Simulation summary

a-InZnO (In:Zn = 1:5), O atom (bonded to 4 Zn; to 1 In and 3 Zn without the defect; 2.93 Å from the defect) at an O vacancy with one H 4.0 Å away (charge -1; as H on metal; the missing O was bonded to 4 Zn; the metals nearest to the vacant site are In at 1.9 Å, Zn at 2.0 Å, Zn at 2.0 Å, Zn at 2.0 Å and In at 3.2 Å); r²SCAN (remark: not checked against measurements; a learned potential made the glass; it may ionize in a larger cell; metals trap two of the electrons, and in HSE06 such forms are almost never as stable as charge +1; without the cell's charged background, about 0.2 eV higher per unit of positive charge; with the core hole its sign may differ); O 1s XPS binding energy shift (initial-state approximation) referenced to the mean of all O sites in the defect-free film 0.06 eV; initial-state contribution to the O 1s binding energy shift, referenced to the same atom with no defect present 0.07 eV
initially clean Al(110) surface with F at a coverage of 13.3 × 10¹⁴ cm⁻², recoil ejection of F from the surface, outermost F atom with 1 F-Al bond to the surface, 9.392 eV recoil along the outward surface normal, 0.90 nm² cell, 0 K, single trajectory; r2SCAN molecular dynamics; restoring force F acting on the recoiling F atom at 59.7 fs 0.34 eV/Å